Q: What does PBEsol on r²SCAN geometries give for one impact of a neutral 50 eV Ar atom on MoS2 monolayer (75° off-normal incidence, aimed along a line 1.74 Å from one top-layer S atom and 1.81 Å from another, substrate temperature 0 K, at the instant of maximum force on the projectile) (remark: not checked against measurements; one trajectory, not a mean)?
A: The potential energy (relative to the slab at rest and the projectile far away) is 3.66 eV.

Q: What does DFT-r2SCAN give for one impact of a neutral 25 eV Kr atom on amorphous SiO2 with 1.4 free OH per nm² (incident along the normal, on a line that passes 0.34 Å from O 0.6 Å below the top and 1.46 Å from Si 1.2 Å below the top, slab at 0 K, at the moment of the greatest force on the projectile) (remark: not checked against measurements; one trajectory, not a mean; a learned potential made the glass)?
A: The potential energy (relative to the slab at rest and the projectile far away) is 6.01 eV.

Task: estimate the RPBE on r²SCAN geometries result for one impact of a neutral 25 eV Ar atom on H-passivated Si(111) (one H per top Si) after 5.2 per nm² of H-to-Br exchange (incident at 0° to the surface normal, trajectory 0.73 Å from Br (height 2.2 Å above the top) and 0.72 Å from a top-level Si, 0 K slab, snapshot at peak projectile force) (remark: not checked against measurements; one trajectory, not a mean).
Answer: potential energy (relative to the slab at rest and the projectile far away) 14.94 eV

Q: What does r²SCAN+rVV10 on r²SCAN geometries give for one impact of a neutral 50 eV Ar atom on bare Ge(100)-p(2×2) surface with asymmetric dimers (normal incidence, aimed at a point 0.1 Å from the middle of the widest gap between the top atoms, trajectory passing 1.88 Å from a Ge atom 1.6 Å below the top and 0.26 Å from a Ge atom 3.0 Å below the top, slab at 0 K, at peak force on the projectile) (remark: not checked against measurements; one trajectory, not a mean)?
A: The potential energy (relative to the slab at rest and the projectile far away) is 33.01 eV.

Q: What does DFT-r2SCAN give for one impact of a neutral 25 eV O atom on β-Si3N4(0001) (clean, reconstructed surface) (incident along the normal, aimed at a point 0.1 Å from the highest Si atom, on a line that passes 0.10 Å from Si 0.6 Å below the top and 1.66 Å from N at the top, slab at 0 K, at the moment of the greatest force on the projectile) (remark: not checked against measurements; one trajectory, not a mean)?
A: The potential energy (relative to the slab at rest and the projectile far away) is 17.17 eV.

Task: estimate the RPBE on r²SCAN geometries result for one impact of a neutral 25 eV Ar atom on initially bare TiN(100), after adding 8.4 O per nm² (incident along the normal, on a line that passes 1.91 Å from O 0.2 Å above the top and 0.89 Å from N 2.0 Å below the top, slab at 0 K, at the moment of the greatest force on the projectile) (remark: not checked against measurements; one trajectory, not a mean).
Answer: potential energy (relative to the slab at rest and the projectile far away) 15.36 eV

Q: What does RPBE on r²SCAN geometries give for one impact of a neutral 35 eV Ar atom on bare Mo(110) (incident along the normal, aimed at a point 0.1 Å from the middle of the widest gap between the top atoms, on a line that passes 1.56 Å from Mo at the top and 1.72 Å from Mo at the top, slab at 0 K, at the moment of the greatest force on the projectile) (remark: not checked against measurements; one trajectory, not a mean)?
A: The potential energy (relative to the slab at rest and the projectile far away) is 18.75 eV.

Task: estimate the r²SCAN+rVV10 on r²SCAN geometries result for one impact of a neutral 25 eV Ar atom on chlorinated m-HfO2(-111) with 2.3 terminal Cl and 6.9 bridging Cl per nm² (normally incident, offset 0.1 Å from the centre of the widest interatomic gap at the top, straight-line path 0.14 Å from the O 0.6 Å below the top and 1.89 Å from the Hf 0.1 Å below the top, T_s = 0 K, at maximum projectile force) (remark: not checked against measurements; one trajectory, not a mean).
Answer: potential energy (relative to the slab at rest and the projectile far away) 12.24 eV